Computed values

the gas-phase reaction Hf(N(CH3)2)3Cp + HOSiH2OSiH2OH → Hf(OSiH2OSiH2OH)(N(CH3)2)3 + CpH (second reactant: a molecular model of a pair of neighbouring silanols; surface modeled: silica) was studied in ωB97X-D3(BJ) (remark: the new group bends back onto the metal, which a surface may not allow; a species has a lower, rearranged form), where its newly formed Hf–O bond distance in product 1 equals 2.00 Å, its first-product Mayer bond order for the newly created Hf–O bond equals 0.89 and its first product's Hirshfeld charge on hafnium equals 0.74 e. the first intermediate in the aqueous cleavage of the Hf-O bond of Hf(OH)3-OHf(OH)3 (a cluster model of HfO2) by F⁻ (no further explicit waters, etchant at 1 mol/L, a path on which the metal first binds the new group; at this point: with the bond whole and a new group other than water on the metal) was studied in B3LYP-D4/C-PCM, where its r(Hf–O_leaving) equals 2.016 Å, its new Hf–F bond length equals 2.040 Å and its angle of the new bond relative to the bond to the leaving group equals 93 deg.